Simulation summary

r²SCAN with spin–orbit coupling predicts that holes in Mg5Si2O8F2 in P21/c has a Seebeck coefficient (1e+18 cm⁻³ doping, 300 K) of 704 uV/K, a Seebeck coefficient (1e+19 cm⁻³ doping, 300 K) of 505 uV/K, a Seebeck coefficient (1e+20 cm⁻³ doping, 300 K) of 308 uV/K and a Seebeck coefficient (1e+21 cm⁻³ doping, 300 K) of 121 uV/K.

HSE06 with spin–orbit coupling predicts that free carriers (electrons) in orthorhombic Sr2BN2F in Pnma has a Seebeck coefficient (1e+18 cm⁻³ doping, 300 K) of -392 uV/K, a Seebeck coefficient (1e+19 cm⁻³ doping, 300 K) of -203 uV/K and a Seebeck coefficient (1e+20 cm⁻³ doping, 300 K) of -62 uV/K.

r²SCAN with spin–orbit coupling predicts that free carriers (electrons) in orthorhombic In5As3S3 in Pmm2 (remark: The undoped crystal's own electrons and holes change the coefficient by 10 μV/K or more up to 10¹⁸ per cm³ at 900 K, and the second set's often at heavier doping and lower temperature too. Those values hang on the gap, and on giving electrons and holes the same relaxation time. r2SCAN usually makes a gap too narrow. HSE06 gives these bands a gap of 0.98 eV) has a Seebeck coefficient (1e+18 cm⁻³ doping, 300 K) of -217 uV/K, a Seebeck coefficient (1e+19 cm⁻³ doping, 300 K) of -75 uV/K and a Seebeck coefficient (1e+20 cm⁻³ doping, 300 K) of -23 uV/K.

r²SCAN with spin–orbit coupling gives free carriers (electrons) in monoclinic Ca2B2O5 in P2_1/c a Seebeck coefficient (1e+18 cm⁻³ doping, 300 K) of -413 uV/K, a Seebeck coefficient (1e+19 cm⁻³ doping, 300 K) of -221 uV/K and a Seebeck coefficient (1e+20 cm⁻³ doping, 300 K) of -73 uV/K.

HSE06 with spin–orbit coupling predicts that holes in the valence band of monoclinic Ca4SnSe5 in C2/m has a Seebeck coefficient (1e+18 cm⁻³ doping, 300 K) of 599 uV/K, a Seebeck coefficient (1e+19 cm⁻³ doping, 300 K) of 401 uV/K, a Seebeck coefficient (1e+20 cm⁻³ doping, 300 K) of 209 uV/K and a Seebeck coefficient (1e+21 cm⁻³ doping, 300 K) of 66 uV/K.

r²SCAN with spin–orbit coupling predicts that free carriers (electrons) in orthorhombic LiH2PO4 in Pna2_1 has a Seebeck coefficient (1e+18 cm⁻³ doping, 300 K) of -418 uV/K, a Seebeck coefficient (1e+19 cm⁻³ doping, 300 K) of -226 uV/K and a Seebeck coefficient (1e+20 cm⁻³ doping, 300 K) of -75 uV/K.

HSE06 with spin–orbit coupling predicts that holes in KNa3WO5 in C2/m (remark: The holes are so heavy that they may hop rather than move in bands, which the calculation assumes) has a Seebeck coefficient (1e+18 cm⁻³ doping, 300 K) of 764 uV/K, a Seebeck coefficient (1e+19 cm⁻³ doping, 300 K) of 565 uV/K, a Seebeck coefficient (1e+20 cm⁻³ doping, 300 K) of 367 uV/K and a Seebeck coefficient (1e+21 cm⁻³ doping, 300 K) of 165 uV/K.

r²SCAN with spin–orbit coupling gives holes in Hg3BeSe4 in I-42m (remark: The undoped crystal's own electrons and holes change the coefficient by 10 μV/K or more up to 10¹⁹ per cm³ at 600 K and up to 10¹⁹ at 900 K, and the second set's often at heavier doping and lower temperature too. Those values, of which some even have their sign reversed, hang on the gap, and on giving electrons and holes the same relaxation time. r2SCAN usually makes a gap too narrow. HSE06 gives these bands a gap of 0.71 eV) a Seebeck coefficient (1e+18 cm⁻³ doping, 300 K) of 446 uV/K, a Seebeck coefficient (1e+19 cm⁻³ doping, 300 K) of 272 uV/K, a Seebeck coefficient (1e+20 cm⁻³ doping, 300 K) of 134 uV/K and a Seebeck coefficient (1e+21 cm⁻³ doping, 300 K) of 54 uV/K.

r²SCAN with spin–orbit coupling gives holes in the valence band of monoclinic C8H16Au2N8Zn in C2/m a Seebeck coefficient (1e+18 cm⁻³ doping, 300 K) of 605 uV/K, a Seebeck coefficient (1e+19 cm⁻³ doping, 300 K) of 406 uV/K, a Seebeck coefficient (1e+20 cm⁻³ doping, 300 K) of 209 uV/K and a Seebeck coefficient (1e+21 cm⁻³ doping, 300 K) of 14 uV/K.

HSE06 with spin–orbit coupling gives free carriers (electrons) in tetragonal ordered CdTe0.5S0.5 in P-4m2 a Seebeck coefficient (1e+18 cm⁻³ doping, 300 K) of -236 uV/K, a Seebeck coefficient (1e+19 cm⁻³ doping, 300 K) of -84 uV/K and a Seebeck coefficient (1e+20 cm⁻³ doping, 300 K) of -24 uV/K.

HSE06 with spin–orbit coupling gives holes in the valence band of triclinic Cd(N2H5)2(SO4)2 in P-1 a Seebeck coefficient (1e+18 cm⁻³ doping, 300 K) of 664 uV/K, a Seebeck coefficient (1e+19 cm⁻³ doping, 300 K) of 466 uV/K, a Seebeck coefficient (1e+20 cm⁻³ doping, 300 K) of 272 uV/K and a Seebeck coefficient (1e+21 cm⁻³ doping, 300 K) of 110 uV/K.

r²SCAN with spin–orbit coupling gives electrons in RbLi2(NH2)3 in Cmcm a Seebeck coefficient (1e+18 cm⁻³ doping, 300 K) of -401 uV/K, a Seebeck coefficient (1e+19 cm⁻³ doping, 300 K) of -211 uV/K and a Seebeck coefficient (1e+20 cm⁻³ doping, 300 K) of -68 uV/K.

HSE06 with spin–orbit coupling gives free carriers (electrons) in cubic ordered Sn0.5Si0.5F3 in Fm-3m a Seebeck coefficient (1e+18 cm⁻³ doping, 300 K) of -583 uV/K, a Seebeck coefficient (1e+19 cm⁻³ doping, 300 K) of -385 uV/K, a Seebeck coefficient (1e+20 cm⁻³ doping, 300 K) of -197 uV/K and a Seebeck coefficient (1e+21 cm⁻³ doping, 300 K) of -60 uV/K.

HSE06 with spin–orbit coupling gives free carriers (electrons) in rhombohedral CoAuSe2 in R-3m a Seebeck coefficient (1e+18 cm⁻³ doping, 300 K) of -553 uV/K, a Seebeck coefficient (1e+19 cm⁻³ doping, 300 K) of -357 uV/K, a Seebeck coefficient (1e+20 cm⁻³ doping, 300 K) of -171 uV/K and a Seebeck coefficient (1e+21 cm⁻³ doping, 300 K) of -55 uV/K.

HSE06 with spin–orbit coupling predicts that free carriers (electrons) in trigonal HfW2O8 in P-3m1 has a Seebeck coefficient (1e+18 cm⁻³ doping, 300 K) of -504 uV/K, a Seebeck coefficient (1e+19 cm⁻³ doping, 300 K) of -308 uV/K, a Seebeck coefficient (1e+20 cm⁻³ doping, 300 K) of -137 uV/K and a Seebeck coefficient (1e+21 cm⁻³ doping, 300 K) of -47 uV/K.

r²SCAN with spin–orbit coupling gives electrons in NaReO4 in I41/a a Seebeck coefficient (1e+18 cm⁻³ doping, 300 K) of -648 uV/K, a Seebeck coefficient (1e+19 cm⁻³ doping, 300 K) of -450 uV/K, a Seebeck coefficient (1e+20 cm⁻³ doping, 300 K) of -255 uV/K and a Seebeck coefficient (1e+21 cm⁻³ doping, 300 K) of -86 uV/K.

r²SCAN with spin–orbit coupling gives holes in the valence band of cubic Ba8SrB6N12 in Pm-3m a Seebeck coefficient (1e+18 cm⁻³ doping, 300 K) of 623 uV/K, a Seebeck coefficient (1e+19 cm⁻³ doping, 300 K) of 426 uV/K, a Seebeck coefficient (1e+20 cm⁻³ doping, 300 K) of 242 uV/K and a Seebeck coefficient (1e+21 cm⁻³ doping, 300 K) of 107 uV/K.

r²SCAN with spin–orbit coupling gives holes in the valence band of monoclinic ordered Sr0.5Ca0.5SnTe2 in P2/m a Seebeck coefficient (1e+18 cm⁻³ doping, 300 K) of 322 uV/K, a Seebeck coefficient (1e+19 cm⁻³ doping, 300 K) of 148 uV/K, a Seebeck coefficient (1e+20 cm⁻³ doping, 300 K) of 62 uV/K and a Seebeck coefficient (1e+21 cm⁻³ doping, 300 K) of 36 uV/K.

r²SCAN with spin–orbit coupling predicts that holes in the valence band of kalsilite (KAlSiO4) in P6_3 has a Seebeck coefficient (1e+18 cm⁻³ doping, 300 K) of 704 uV/K, a Seebeck coefficient (1e+19 cm⁻³ doping, 300 K) of 506 uV/K, a Seebeck coefficient (1e+20 cm⁻³ doping, 300 K) of 315 uV/K and a Seebeck coefficient (1e+21 cm⁻³ doping, 300 K) of 157 uV/K.

r²SCAN with spin–orbit coupling gives free carriers (electrons) in rhombohedral Sn3TeS8 in R-3m (remark: The undoped crystal's own electrons and holes change the coefficient by 10 μV/K or more up to 10¹⁸ per cm³ at 600 K and up to 10¹⁹ at 900 K, and the second set's often at heavier doping and lower temperature too. Those values hang on the gap, and on giving electrons and holes the same relaxation time. r2SCAN usually makes a gap too narrow. HSE06 gives these bands a gap of 0.96 eV) a Seebeck coefficient (1e+18 cm⁻³ doping, 300 K) of -451 uV/K, a Seebeck coefficient (1e+19 cm⁻³ doping, 300 K) of -257 uV/K, a Seebeck coefficient (1e+20 cm⁻³ doping, 300 K) of -94 uV/K and a Seebeck coefficient (1e+21 cm⁻³ doping, 300 K) of -23 uV/K.

r²SCAN with spin–orbit coupling predicts that free carriers (electrons) in tetragonal ordered Cd0.5Zn0.5S in P-4m2 has a Seebeck coefficient (1e+18 cm⁻³ doping, 300 K) of -273 uV/K, a Seebeck coefficient (1e+19 cm⁻³ doping, 300 K) of -107 uV/K and a Seebeck coefficient (1e+20 cm⁻³ doping, 300 K) of -28 uV/K.

r²SCAN with spin–orbit coupling predicts that electrons in AgTaF6 in P42/mcm (remark: The electrons are so heavy that they may hop rather than move in bands, which the calculation assumes) has a Seebeck coefficient (1e+18 cm⁻³ doping, 300 K) of -629 uV/K, a Seebeck coefficient (1e+19 cm⁻³ doping, 300 K) of -433 uV/K, a Seebeck coefficient (1e+20 cm⁻³ doping, 300 K) of -252 uV/K and a Seebeck coefficient (1e+21 cm⁻³ doping, 300 K) of -129 uV/K.

HSE06 with spin–orbit coupling predicts that free carriers (electrons) in monoclinic SrP3 in C2/m has a Seebeck coefficient (1e+18 cm⁻³ doping, 300 K) of -268 uV/K, a Seebeck coefficient (1e+19 cm⁻³ doping, 300 K) of -116 uV/K and a Seebeck coefficient (1e+20 cm⁻³ doping, 300 K) of -42 uV/K.

r²SCAN with spin–orbit coupling predicts that holes in La2CuAlS5 in Cmc21 has a Seebeck coefficient (1e+18 cm⁻³ doping, 300 K) of 519 uV/K, a Seebeck coefficient (1e+19 cm⁻³ doping, 300 K) of 323 uV/K, a Seebeck coefficient (1e+20 cm⁻³ doping, 300 K) of 146 uV/K and a Seebeck coefficient (1e+21 cm⁻³ doping, 300 K) of 59 uV/K.